Computed values

formula  method  length of the breaking Ir-C bond in the transition state [Å]  ν‡ (magnitude of the imaginary frequency, fixed slab) [cm^-1]  net adsorbate charge at the transition state from Bader analysis [e]  E_ZPE(TS) − E_ZPE(IS) [eV]
the reaction Ir(cyclo[C(CH2)CHCHCHCH])* → Ir* + cyclo[C(CH2)CHCHCHCH]* on Ir(100)  rev-vdW-DF2  2.76  92  -0.24  -0.01